Crystal	System	Theory	Remark	Ground-state multiplicity
gaseous CoI3⁺	rearranged, cation of: cobalt triiodide	ωB97M-V//ωB97X-D3(BJ)	-	4
gaseous TaF2(OH)⁻	anion of: difluoro(hydroxo)tantalum	ωB97M-V//ωB97X-D3(BJ)	-	2
gaseous CoCl2(NMe3)⁺	in loosely held pieces, cation of: dichloro(trimethylamine)cobalt	ωB97M-V//ωB97X-D3(BJ)	a ground state's spin is unsure	5
gaseous NiHCl⁺	rearranged, cation of: chlorohydridonickel	ωB97M-V//ωB97X-D3(BJ)	-	2
gaseous TaCl(NMe2)	name: chloro(dimethylamido)tantalum	ωB97M-V//ωB97X-D3(BJ)	a ground state's spin is unsure; spin-contaminated	2
gaseous CoCp(C2H4)⁻	anion of: (cyclopentadienyl)(ethylene)cobalt	ωB97M-V//ωB97X-D3(BJ)	-	2
gaseous WO2(NMe2)⁺	cation of: (dimethylamido)dioxotungsten	ωB97M-V//ωB97X-D3(BJ)	-	1
gaseous CFBrI⁻	anion of: bromofluoroiodomethyl radical	ωB97M-V//ωB97X-D3(BJ)	-	1